A neutral C vacancy (next to 1 C) in YC2 (C2/m) (24-atom cell, Y-rich) was studied in DFT-HSE06 (remark: doubtful: it includes the strain energy of another functional's geometry), where its formation energy E_f equals 0.46 eV.
W substituting for Zr in Zr (Fm-3m) (1 in 27) was studied in DFT-PBEsol, where its substitutional energy equals 1.27 eV.
Within DFT-PBEsol, Ag_Pb in PtPb2 (#140) (sublattice concentration 1/16) is found to have a substitutional energy of 0.36 eV.
WMo4S4Se6 (#8) was studied in DFT (LDA), where its hole eff. mass (directional harmonic avg.) equals 0.846 m_e.
Mn8GaGe3 (Amm2) was studied in HISS, where its theoretical band gap equals 0.00 eV.
LuSc3Ni2Ga2 (#107) was studied in SevenNet-0 (machine-learned potential), where its enthalpy of formation equals -0.57 eV/atom.
CaLa2Ag3Au3 (#189) was studied in DFT-PBEsol, where its longitudinal wave velocity of the polycrystalline aggregate equals 2.976 km/s, its vt (polycrystal) equals 1.231 km/s and its Debye temperature from elastic constants equals 145.7 K.
The (010) surface of Y2SSe2 (Immm) (5.6 Å film) was studied in mBEEF (remark: doubtful: it includes the strain energy of another functional's geometry), where its specific surface energy equals 0.35 J/m2.
Neutral V_S in Pb4SSe3 (#11) (pure-element reservoirs, 32-atom supercell) was studied in r2SCAN+rVV10+SOC, where its formation energy E_f equals 2.31 eV.
Within MS0, the (100) Mg2Cd2HgTe5 surface (#44) (film thickness 9.2 Å) is found to have a theoretical direct gap Eg,dir of 1.942 eV.
Zn_Al (next to 6 Al and 6 Cr) in HfCrAlC (#187) (sublattice concentration 1/8) was studied in r2SCAN+rVV10, where its near-Fermi-level density of states (DOS, window half-width ≈ 0.4 eV) equals 0.386 states/eV per atom, its spin polarization near the Fermi level equals 12.05 %, its total spin magnetic moment of the cell equals 14.87 Bohr magnetons and its largest atomic spin magnetic moment equals 2.005 Bohr magnetons.
Within DFT-HSE06, the (11-20) chromium gallium carbide surface (#166) (film thickness 4.3 Å) is found to have a theoretical band gap of 0.00 eV. Measurements on bulk Cr2GaC (Cr2AlC type, P63/mmc) find a band gap of 0 eV (a metal, no gap).
A (111) surface slab of EuPd3 (ca. 7 Å thick, outermost europium exchanged for scandium) was studied in HSE03, where its workfunction equals 4.46 eV.
HfTi5CuTe2 (Amm2) was studied in vdW-DF2, where its near-Fermi-level density of states (DOS, window half-width ≈ 0.4 eV) equals 0.875 states/eV per atom.
the (10-10) Fe3As surface (#194) (film thickness 4.3 Å) was studied in DFT-HSE06, where its near-Fermi-level density of states (DOS, window half-width ≈ 0.2 eV) equals 0.304 states/eV per atom, its spin polarization near the Fermi level equals 12.19 % and its largest atomic spin magnetic moment equals 2.992 Bohr magnetons.
Within DFT (LDA), Sr2TeI2 (#164) is found to have a theoretical maximum gap around the Fermi energy of 2.972 eV and a theoretical gap between the highest occupied and lowest unoccupied levels of 2.972 eV.